DFT results

Task: estimate the DFT-r2SCAN result for the (100) surface of Ni4PdAlP in P4/mmm (ending in half a plane of Ni2Al over Ni2PdP).
Answer: half the trace of the surface stress tensor (tensile positive) 1.1 N/m

Task: estimate the DFT-r2SCAN result for SrLa3O4Se3(100) surface in Amm2, orthorhombic (half a plane of SrOSe termination above La).
Answer: half the trace of the surface stress tensor (tensile positive) 0.9 N/m

Q: What does r2SCAN+rVV10 give for beta-As2Te3(01-111) surface in R-3m, rhombohedral (Te termination above As)?
A: The half the trace of the surface stress tensor (tensile positive) is 0.2 N/m.

Task: estimate the DFT-r2SCAN result for Ti3B4(011) surface in Immm, orthorhombic (half a plane of Ti termination above Ti and B).
Answer: half the trace of the surface stress tensor (tensile positive) 1.3 N/m

Q: What does DFT-r2SCAN give for PrCoGa(100) surface in Pnma, orthorhombic (Pr termination above Co)?
A: The half the trace of the surface stress tensor (tensile positive) is 1.4 N/m.

Q: What does DFT-r2SCAN give for the (100) surface of Ir2Si in Pnma (ending in Ir over Ir)?
A: The half the trace of the surface stress tensor (tensile positive) is 3.2 N/m.

Q: What does DFT-r2SCAN give for HfPdGe(001) surface in P21/m, monoclinic (Pd termination above Ge and Hf)?
A: The half the trace of the surface stress tensor (tensile positive) is 2.5 N/m.

Q: What does DFT-r2SCAN give for epsilon-Fe2N(10-10) surface in P-31m, trigonal (Fe2N termination above Fe2N and Fe2N)?
A: The half the trace of the surface stress tensor (tensile positive) is 1.0 N/m.

Q: What does DFT-r2SCAN give for Co2FeAl(110) surface in Fm-3m, cubic (Co2FeAl termination above Co2FeAl)?
A: The half the trace of the surface stress tensor (tensile positive) is 1.4 N/m.

Q: What does r2SCAN+rVV10 give for the (10-14) surface of RbTbSe2 in R-3m (ending in Se over RbTb) (remark: 4f levels left out)?
A: The half the trace of the surface stress tensor (tensile positive) is 0.5 N/m.

Q: What does DFT-r2SCAN give for Sr3Pt4Si2(010) surface in C2/m, monoclinic (Sr3Pt4Si2 termination above Sr3Pt4Si2)?
A: The half the trace of the surface stress tensor (tensile positive) is 0.8 N/m.

Task: estimate the DFT-r2SCAN result for the (0001) surface of Ta6CN2 in P-31m (ending in half a plane of N over 3 Ta).
Answer: half the trace of the surface stress tensor (tensile positive) 0.9 N/m

Q: What does DFT-r2SCAN give for HfNiAl(10-10) surface in P-62m, hexagonal (Hf termination above Ni)?
A: The half the trace of the surface stress tensor (tensile positive) is 2.2 N/m.

Task: estimate the DFT-r2SCAN result for Ta2NbW3Mo6(100) surface in Immm, orthorhombic (Ta2NbW3Mo6 termination above Ta2NbW3Mo6).
Answer: half the trace of the surface stress tensor (tensile positive) 3.9 N/m

Task: estimate the DFT-r2SCAN result for Y2AlGe3(101) surface in Pnma, orthorhombic (Y termination above Y and Ge).
Answer: half the trace of the surface stress tensor (tensile positive) 0.4 N/m

Q: What does DFT-r2SCAN give for the (110) surface of Sc4AsTe3 in Cmmm (ending in half a plane of Te over 2 Sc)?
A: The half the trace of the surface stress tensor (tensile positive) is 1.0 N/m.